Simulation summary

- lanthanum tritelluride (Cmcm), +2% uniaxial deformation along [010]: DFT-LDA cell volume per atom 31.7 A^3/atom
- zirconium titanium molybdenum silicide (ZrTiMoSi6) (P2): GGA-PBEsol ΔH_f -0.62 eV per atom
- B1 lithium hydride: GGA-PBE calculated bandgap 2.97 eV
- intermetallic MnCoNi6 (P4/mmm): MACE-MPA-0 (machine-learned potential) elastic stiffness constant C44 127.8 GPa, Hill-averaged Poisson ratio 0.280, polycrystalline longitudinal sound velocity 6.171 km/s, v_t (polycrystal) 3.411 km/s, Θ_D (elastic) 505.4 K